Simulation summary

Na2MnI2Br2 (#65) / r²SCAN+U+rVV10 / hole mass (along c) 0.32 m_e